Ti7NbC4 (R3m) (-2.4% biaxial strain in the (10-10) plane) was studied in WC, where its density of states within about 0.4 eV of the Fermi energy equals 0.570 states/eV per atom.